First-principles data

With DD-r2SCANH, we obtain for C10H4N2S2 [P-1] (ε_biax = -1% in the (010) plane) a theoretical band-gap energy of 3.6 eV.

With HSE06, we obtain for Ag2BiAsSe4 [Imma] (remark: doubtful) a theoretical band-gap energy of 0.3 eV.

With SCAN+rVV10, we obtain for RhPt8 [I4/mmm] (+1.5% uniaxial strain along [001]) a theoretical band-gap energy of 0.0 eV.

With HSE06, we obtain for Zr3As4 [I-43d] a theoretical band-gap energy of 0.0 eV.

With GW (G0W0@r2SCAN), we obtain for Ca3HfSnO7 [I4mm] a theoretical band-gap energy of 4.9 eV.

With GW (G0W0@r2SCAN), we obtain for Pb2Hf2ZrO8 [C2/m] a theoretical band-gap energy of 4.6 eV.

Calculations on C6H10S2 [P2_1/c] (ε_biax = +0.75% in the (001) plane) with HISS yield a theoretical band-gap energy of 5.3 eV.

Calculations on RbNa2TcO4 [I-4] with HSE06 yield a theoretical band-gap energy of 2.3 eV.

With HSE06, we obtain for Ag2ZnSiSe2Te2 [C2] (uniaxial [100] strain of -1%) a theoretical band-gap energy of 1.2 eV.

Calculations on In2O6BrCl [R3m] with r2SCAN0+SOC yield a theoretical band-gap energy of 5.1 eV.

Calculations on ε-Bi2O3 (ε_biax = -2.4% in the (001) plane) with OFR2 yield a theoretical band-gap energy of 2.2 eV. Measurements on unstrained Bi2O3 (α, monoclinic, P21/c) find a band gap of 2.8 eV.

With PBEsol+D3, we obtain for orthorhombic tridymite (SiO2) [C2221] (+1.8% shear strain between [001] and [100]) a theoretical band-gap energy of 5.8 eV. In experiments on unstrained SiO2 (hexagonal, P3121), the band gap is 8.9 eV (direct).